At the HSE06 level, N on O's site near the interface of amorphous Al2O3 on amorphous InGa3Zn2O8 (0.2 Å into the amorphous InGa3Zn2O8 from interface 1, at a site bonded to 1 Al + 1 Ga + 1 Zn) (remark: one site in one model; a nearby site is lower; a lower state of another sort isn't counted; includes a wider rearrangement of the stack; not converged with the cell's size; this method missed its lab check; includes rebonding) shows an E − EV of amorphous InGa3Zn2O8 for the vertical +2 → +3 transition of 0.12 eV, a Franck-Condon relaxation energy in charge state +3 after the vertical transition from +2 of 1.64 eV and a 1D configuration coordinate offset ΔQ, charge states +3/+2 of 14.5 amu^½ Å.